When a Si dangling bond with three O back bonds near the interface of SiO₂ on 4H-SiC{0001} polar faces (depth 4.6 Å in a-SiO₂ from interface 1, on Si-face 4H-SiC (0001)) is calculated with HSE06 (remark: one site in one model; this method missed its lab check), the thermodynamic charge-state transition energy (+1/0) measured from the valence band top of 4H-SiC is 2.06 eV, the ε(+1/0) relative to the conduction band minimum of 4H-SiC, measured downward is 1.07 eV, the thermodynamic charge-state transition energy (+1/0) measured from the valence band top of amorphous SiO₂ is 4.41 eV, the trap depth below the conduction band of amorphous SiO₂, +1/0 transition is 3.06 eV, the thermodynamic charge-state transition energy (0/-1) measured from the valence band top of 4H-SiC is 3.11 eV and the ε(0/-1) relative to the conduction band minimum of 4H-SiC, measured downward is 0.03 eV.